| formula | case | method | remark | result |
|---|---|---|---|---|
| substrate-free Hf0.5Zr0.5O2 film with a thickness of 8 cation layers, cut parallel to the (011) plane of the polar Pca21 crystal | c-axis polarization, alternating hafnium and zirconium planes, uptake of 2 H2O per face, negative face gaining 1 H⁺ from the positive face, both per 37 Å² cell | r2SCAN+rVV10 | not checked against measurements | vertical distance from cation layer 1 to cation layer 2, counted from the surface with positive bound charge 1.657 Å; vertical distance from cation layer 2 to cation layer 3, counted from the surface with positive bound charge 1.854 Å; vertical distance from cation layer 3 to cation layer 4, counted from the surface with positive bound charge 1.763 Å; vertical distance from cation layer 4 to cation layer 5, counted from the surface with positive bound charge 1.801 Å; vertical distance from cation layer 5 to cation layer 6, counted from the surface with positive bound charge 1.773 Å; vertical distance from cation layer 6 to cation layer 7, counted from the surface with positive bound charge 1.809 Å |
| unsupported 6-cation-layer HfO2 (100) slab cleaved from the monoclinic P21/c phase | +3% equibiaxial strain, adsorbate-free | r2SCAN+rVV10 | not checked against measurements | distance between cation planes 1 and 2, counting inward from the surface (average of top and bottom faces) 2.123 Å; distance between cation planes 2 and 3, counting inward from the surface (average of top and bottom faces) 2.735 Å; distance between cation planes 3 and 4, counting inward from the surface (average of top and bottom faces) 2.169 Å |
| substrate-free ZrO2 film with a thickness of 4 cation layers, cut parallel to the (100) plane of the polar Pca21 crystal | polar c axis, optimized in-plane lattice constants, as-cut surface areas used, unpassivated | r2SCAN+rVV10 | not checked against measurements | vertical distance from cation layer 1 to cation layer 2, counted from the face where the vacuum level is higher 2.525 Å; vertical distance from cation layer 2 to cation layer 3, counted from the face where the vacuum level is higher 2.685 Å; vertical distance from cation layer 3 to cation layer 4, counted from the face where the vacuum level is higher 2.599 Å |